First-principles data

Crystal, Space group, Case, Theory, Result
Si3PS, #12, -, r2SCAN+rVV10, ρ_calc 2.32 g/cc; energy above the lowest-energy combination of other phases 81 meV/atom; E_coh 4.43 eV atom⁻¹
Ti3BO(100), #62, -, r2SCAN, γ_surf 2.51 J m-2
KFeSeS, #9, -, r2SCAN+rVV10, formation enthalpy -0.97 eV atom⁻¹
Hg3BeS4, #144, -, r2SCAN+rVV10, magnetic moment per atom 0.00 μ_B/atom
LiYMn3O8, #8, -, r2SCAN+U, average volume per atom 11.0 Å3/atom
CaNbV2N5, Cmcm, (001) surface, r2SCAN, γ_surf 1.07 J m-2
La2Mg3N4, #164, -, r2SCAN, calculated minimum direct band gap 1.57 eV
Nb3SbS6, P-6m2, -, r2SCAN+rVV10, average volume per atom 24.5 Å3/atom